Computed values

At the LDA level, RbMgAs [P4/nmm] shows an effective mass of electrons of 0.13 m_0.

According to MN15-L, C$_4$H$_4$O$_2$ [P-1, No. 2] (under 2 GPa pressure) has a calculated energy band gap of 4.35 eV.

According to PBEsol, intermetallic Fe$_2$IrZn [Cmmm, No. 65] (spin spiral, turn angle 120°) has an average nearest-neighbor distance ⟨d$_{NN}$⟩ of 2.565 Å.

According to HSE06, MoS$_2$Te$_2$Zr [P-6m2, No. 187] (remark: doubtful: it includes the strain energy of another functional's geometry) has a ΔE$_f$ of -0.69 eV atom⁻¹.

At the PBEsol level, Nb5MoCo4 [P4/mmm] shows a ΔE$_f$ of -0.03 eV atom⁻¹.

At the TASK level, the barium thallium niobium oxide Ba$_2$TlNbO$_6$ [I4/m, No. 87] shows a calculated energy band gap of 2.89 eV.

According to PBEsol, CaAgSn2 [P4/nmm] (on the lattice of CaAgBi2) has a bulk modulus B$_0$ of 31 GPa.

According to r2SCAN, the hafnium iron arsenide HfFeAs [P-62m, No. 189] (cell parameters taken from NbFeAs) (remark: doubtful: it relaxed to a cell whose proportions differ from the given one's by over 8%) has a bulk modulus B$_0$ of 199 GPa.

At the AM05 level, the cesium cadmium scandium chloride Cs$_4$CdSc$_2$Cl$_{12}$ [R-3m, No. 166] (shear strain of +1.12% between the [11-20] and [1-100] directions) shows a calculated lowest direct band-gap energy E$_{dir}$ of 3.501 eV.

According to HSE12, As$_2$Ni$_4$P$_2$PdRh$_3$ [Pmm2, No. 25] has a calculated energy band gap of 0.00 eV.

According to PET-OMAD-S (machine-learned potential), the indium aluminum antimonide In$_6$AlSb$_7$ [R3m, No. 160] has a stiffness matrix element C44 of 18.72 GPa, a Voigt-Reuss-Hill Poisson ratio ν$_{VRH}$ of 0.290, a Vickers hardness (empirical model) of 3.216 GPa, an aggregate compressional wave velocity V$_P$ of 3.618 km s⁻¹, an aggregate shear-wave velocity V$_S$ of 1.967 km s⁻¹ and a Debye temperature (elastic) of 202.1 K.

At the HSE06+D3(BJ) level, S$_7$Se$_3$TaTi$_4$ [P3m1, No. 156] (cell parameters taken from TaSn$_4$S$_7$Se$_3$) shows a calculated energy band gap of 0.00 eV.